{"formula": "low-density non-crystalline InGaZnO₄ (mass density 4.75 g/cm³)", "case": "24 In atoms, defect-free, quenched sample 5", "xc": "r2SCAN with semicore states", "remark": "such values missed their lab check, which had only other elements; a learned potential made the glass", "mean absolute ¹¹⁵In quadrupolar coupling constant C_Q over all sites [MHz]": 253, "mean absolute ¹¹⁵In C_Q of the 21 InO5 sites [MHz]": 253, "mean absolute ¹¹⁵In C_Q of the 3 InO6 sites [MHz]": 252}
{"formula": "a-In–Ga–Zn–O with cation ratio In:Ga:Zn = 4:2:3", "case": "32 In atoms, defect-free, quenched sample 4", "xc": "r²SCAN", "remark": "such values missed their lab check, which had only other elements; a learned potential made the glass", "mean absolute ¹¹⁵In quadrupolar coupling constant C_Q over all sites [MHz]": 209, "mean absolute ¹¹⁵In C_Q of the 14 InO5 sites [MHz]": 223, "mean absolute ¹¹⁵In C_Q of the 17 InO6 sites [MHz]": 198}
{"formula": "a-In–Ga–Zn–O with cation ratio In:Ga:Zn = 2:2:1", "case": "28 In atoms, defect-free, quenched sample 6", "xc": "r2SCAN with semicore states", "remark": "such values missed their lab check, which had only other elements; a learned potential made the glass", "mean absolute ¹¹⁵In quadrupolar coupling constant C_Q over all sites [MHz]": 238, "mean absolute ¹¹⁵In C_Q of the 18 InO5 sites [MHz]": 232, "mean absolute ¹¹⁵In C_Q of the 9 InO6 sites [MHz]": 248}
{"formula": "a-In–Ga–Zn–O with cation ratio In:Ga:Zn = 1:3:2", "case": "12 In atoms, defect-free, quenched sample 7", "xc": "r2SCAN with semicore states", "remark": "such values missed their lab check, which had only other elements; a learned potential made the glass", "mean absolute ¹¹⁵In quadrupolar coupling constant C_Q over all sites [MHz]": 236, "mean absolute ¹¹⁵In C_Q of the 7 InO5 sites [MHz]": 243, "mean absolute ¹¹⁵In C_Q of the 3 InO6 sites [MHz]": 261}
{"formula": "non-crystalline In-Zn oxide of metal composition In:Zn = 1:1", "case": "36 In atoms, defect-free, quenched sample 4", "xc": "HSE06 on r2SCAN geometries", "remark": "such values missed their lab check, which had only other elements; a learned potential made the glass", "mean absolute ¹¹⁵In quadrupolar coupling constant C_Q over all sites [MHz]": 213, "mean absolute ¹¹⁵In C_Q of the 13 InO5 sites [MHz]": 251, "mean absolute ¹¹⁵In C_Q of the 23 InO6 sites [MHz]": 191}
{"formula": "amorphous In-Ga-Zn oxide (In:Ga:Zn = 2:1:2)", "case": "28 In atoms, defect-free, quenched sample 1", "xc": "LAK on r2SCAN geometries", "remark": "such values missed their lab check, which had only other elements; a learned potential made the glass", "mean absolute ¹¹⁵In quadrupolar coupling constant C_Q over all sites [MHz]": 206, "mean absolute ¹¹⁵In C_Q of the 16 InO5 sites [MHz]": 209, "mean absolute ¹¹⁵In C_Q of the 9 InO6 sites [MHz]": 201}
{"formula": "amorphous In-Ga-Zn oxide (In:Ga:Zn = 5:1:3)", "case": "40 In atoms, defect-free, quenched sample 3", "xc": "r2SCAN with semicore states", "remark": "such values missed their lab check, which had only other elements; a learned potential made the glass", "mean absolute ¹¹⁵In quadrupolar coupling constant C_Q over all sites [MHz]": 216, "mean absolute ¹¹⁵In C_Q of the 21 InO5 sites [MHz]": 218, "mean absolute ¹¹⁵In C_Q of the 18 InO6 sites [MHz]": 208}
{"formula": "non-crystalline In-Zn oxide of metal composition In:Zn = 1:2", "case": "24 In atoms, defect-free, quenched sample 1", "xc": "r2SCAN with semicore states", "remark": "such values missed their lab check, which had only other elements; a learned potential made the glass", "mean absolute ¹¹⁵In quadrupolar coupling constant C_Q over all sites [MHz]": 227, "mean absolute ¹¹⁵In C_Q of the 13 InO5 sites [MHz]": 234, "mean absolute ¹¹⁵In C_Q of the 11 InO6 sites [MHz]": 217}